Computed values

1. Ni₇ZnAs₂ in I4/mmm, No. 139: r2SCAN meta-GGA principal EFG component Vzz at the Zn site -0.87 ×10²¹ V/m², Zn quadrupolar asymmetry parameter ηQ 0.00, Zn quadrupolar coupling magnitude 2.57 MHz, highest Zn NQR frequency 0.772 MHz, principal EFG component Vzz at the As site 0.15 ×10²¹ V/m², As quadrupolar asymmetry parameter ηQ 0.00
2. α-PbSnF4 in P4/nmm: r2SCAN+rVV10 modulus of rigidity 13.5 GPa, elastic modulus 36.1 GPa, lateral contraction ratio ν 0.34, crystal density 7.12 g/cm^3, B 34.6 GPa, universal anisotropy 4.7; vs expt.: density = 6.57 g/cm³ (tetragonal, X-ray density)
3. Co₅Pt in Cmmm, No. 65: r2SCAN meta-GGA C44 146 GPa, C55 148 GPa, C66 150 GPa
4. Na₂TlAcBr₆ in R3, No. 146: r2SCAN+rVV10 conduction-band effective mass parallel to the ab plane 1.7 mₑ, electron effective mass me* along the c direction 1.9 mₑ